Calculations on CuSr₂F₇ (space group C2/c, #15) with DFT-r2SCAN yield a Cu–F nearest-neighbor distance of 1.76 Å and a Sr–F nearest-neighbor distance of 2.37 Å.
Calculations on C40 vanadium disilicide (space group P6₂22, #180) with DFT-r2SCAN yield a first-neighbor distance r(Si–Si) of 2.46 Å and a V–Si nearest-neighbor distance of 2.49 Å.
With DFT-r2SCAN, we obtain for Sn₃Hf₄Sc₂N₃ (space group C2/c, #15) a Hf–N nearest-neighbor distance of 2.23 Å, a Sc–N nearest-neighbor distance of 2.26 Å and a Sc–Sn nearest-neighbor distance of 3.02 Å.
Calculations on Pt₃Rh₂Nb₃ (space group Pmmm, #47) with DFT-r2SCAN yield a Nb–Pt nearest-neighbor distance of 2.78 Å, a Nb–Rh nearest-neighbor distance of 2.78 Å and a first-neighbor distance r(Pt–Pt) of 2.78 Å.
Calculations on PdGaAl4 (space group I41/amd) with DFT-r2SCAN yield a Pd–Al nearest-neighbor distance of 2.54 Å and a Ga–Al nearest-neighbor distance of 2.62 Å.
With r2SCAN+rVV10, we obtain for NpIn₂RbBr₆ (space group R3, #146) a Np–Br nearest-neighbor distance of 2.88 Å, an In–Br nearest-neighbor distance of 3.14 Å and a Rb–Br nearest-neighbor distance of 3.30 Å.
With DFT-r2SCAN, we obtain for Ba6In2Ga (space group P42/mnm) a Ba–Ga nearest-neighbor distance of 3.35 Å and a Ba–In nearest-neighbor distance of 3.74 Å.
Calculations on BiIn₆Mg₅ (space group Immm, #71) with DFT-r2SCAN yield a Mg–In nearest-neighbor distance of 3.09 Å and a Mg–Bi nearest-neighbor distance of 3.17 Å.
Calculations on GdBa₂Cl₇ (space group P2₁/c, #14) with r2SCAN+rVV10 yield a Gd–Cl nearest-neighbor distance of 2.69 Å and a Ba–Cl nearest-neighbor distance of 3.08 Å.
Calculations on Cs3Au2O4 (space group C2) with DFT-r2SCAN yield an Au–O nearest-neighbor distance of 1.95 Å and a Cs–O nearest-neighbor distance of 2.73 Å.
Calculations on GaCrTiC (space group P-3m1, #164) with DFT-r2SCAN yield a Cr–C nearest-neighbor distance of 2.02 Å, a Ti–C nearest-neighbor distance of 2.10 Å and a Cr–Ga nearest-neighbor distance of 2.74 Å.
With r2SCAN+U, we obtain for PuCd₃O₆ (space group P-1, #2) a Pu–O nearest-neighbor distance of 1.92 Å and a Cd–O nearest-neighbor distance of 2.20 Å.